[r2SCAN+rVV10] ZnCN2 (R-3m), +1% uniaxial strain along [1-100]: strain energy E_s = 0.347 meV atom⁻¹, uniaxial stress σ (positive in tension) = 1.225 GPa
[PET-OMat-S (machine-learned potential)] BaCuAg2In (I4mm), +1.5% uniaxial strain along [001]: strain energy E_s = 0.287 meV atom⁻¹, uniaxial stress σ (positive in tension) = 0.210 GPa
[PET-MAD-S 1.6 (machine-learned potential)] InCdRbI4Br2 (C2), -1.5% biaxial strain in the (001) plane: strain energy E_s = 1.653 meV atom⁻¹, mean in-plane stress (negative in compression) = -0.422 GPa
[MACE-MPA-0 (machine-learned potential)] Hg2Zn5S5Se2 (R3m), -0.8% biaxial strain in the (0001) plane: strain energy E_s = 1.048 meV atom⁻¹, mean in-plane stress (negative in compression) = -0.920 GPa
[r2SCAN+D3(BJ)] Si2CO6 (C2), +0.5% biaxial strain in the (001) plane: strain energy E_s = 0.139 meV atom⁻¹, mean in-plane stress (negative in compression) = 0.871 GPa
[GGA-PBEsol] Cd2Ag4SiGeS8 (Pm), -2% biaxial strain in the (001) plane: strain energy E_s = 4.264 meV atom⁻¹, mean in-plane stress (negative in compression) = -1.468 GPa
[MEAM (force field)] hcp Co (P63/mmc), -2.4% uniaxial strain along [1-100]: strain energy E_s = 5.063 meV atom⁻¹, uniaxial stress σ (positive in tension) = -6.151 GPa
[r²SCAN] BaNiF6 (R-3m), +4.5% biaxial strain in the (0001) plane, other dimensions held: strain energy E_s = 15.35 meV atom⁻¹, mean in-plane stress (negative in compression) = 4.088 GPa
[MACE-MPA-0 (machine-learned potential)] In7Te10 (R32), +0.75% biaxial strain in the (0001) plane: strain energy E_s = 0.347 meV atom⁻¹, mean in-plane stress (negative in compression) = 0.185 GPa
[PET-OMat-S (machine-learned potential)] NiLi2Br5 (Cm), +1.6% biaxial strain in the (010) plane: strain energy E_s = 0.704 meV atom⁻¹, mean in-plane stress (negative in compression) = 0.249 GPa
[MEAM (force field)] CrNi3 (Pmmm), +1.5% biaxial strain in the (001) plane: strain energy E_s = 5.311 meV atom⁻¹, mean in-plane stress (negative in compression) = 4.990 GPa
[PET-OMAD-S (machine-learned potential)] In5C3N (P6_3mc), +1.5% biaxial strain in the (10-10) plane, other dimensions held: strain energy E_s = 5.233 meV atom⁻¹, mean in-plane stress (negative in compression) = 3.226 GPa
[EAM (force field)] TaPt3 (Pm-3m), +2% biaxial strain in the (110) plane: strain energy E_s = 7.017 meV atom⁻¹, mean in-plane stress (negative in compression) = 3.449 GPa
[Tersoff (force field)] alpha-cristobalite SiO2 (P41212), +1.5% shear strain between [001] and [110]: strain energy E_s = 0.483 meV atom⁻¹, σ_shear = 0.674 GPa
[PET-OMat-S (machine-learned potential)] Sn6Ag2AuPd (P2), +0.8% uniaxial strain along [100] (remark: doubtful: it relaxed to a cell whose proportions differ from the given one's by over 8%): strain energy E_s = 0.085 meV atom⁻¹, uniaxial stress σ (positive in tension) = 0.167 GPa
[r²SCAN] VNbTi2Si4 (Pmmm), -3% biaxial strain in the (010) plane (remark: doubtful): strain energy E_s = 32.18 meV atom⁻¹
[AM05] stannite Cu2CdSnS4 (I-42m), +1% uniaxial strain along [110], other dimensions held: strain energy E_s = 0.771 meV atom⁻¹, uniaxial stress σ (positive in tension) = 1.145 GPa
[r²SCAN] Zn2CuMgSe4 (I-42m), -2% uniaxial strain along [100]: strain energy E_s = 0.579 meV atom⁻¹, uniaxial stress σ (positive in tension) = -0.338 GPa
[LDA] TaP (I4_1md), +0.8% uniaxial strain along [110]: strain energy E_s = 1.286 meV atom⁻¹, uniaxial stress σ (positive in tension) = 3.515 GPa
[PET-OMAD-S (machine-learned potential)] TaRuCo2 (P4/mmm), +2.4% uniaxial strain along [100]: strain energy E_s = 4.938 meV atom⁻¹, uniaxial stress σ (positive in tension) = 5.255 GPa
[rev-vdW-DF2] As4Te3S3 (Cm), -1.2% biaxial strain in the (001) plane: strain energy E_s = 1.663 meV atom⁻¹, mean in-plane stress (negative in compression) = -0.880 GPa
[PET-MAD-S 1.6 (machine-learned potential)] SnMg2SiAs4 (I-4), -2% biaxial strain in the (100) plane: strain energy E_s = 5.119 meV atom⁻¹, mean in-plane stress (negative in compression) = -1.650 GPa
[PET-OMat-S (machine-learned potential)] GaAl3O4 (C2), +2% biaxial strain in the (001) plane: strain energy E_s = 9.271 meV atom⁻¹, mean in-plane stress (negative in compression) = 5.344 GPa
[r²SCAN] AlYGeO5 (Pbam), +4.5% biaxial strain in the (010) plane: strain energy E_s = 41.76 meV atom⁻¹, mean in-plane stress (negative in compression) = 12.99 GPa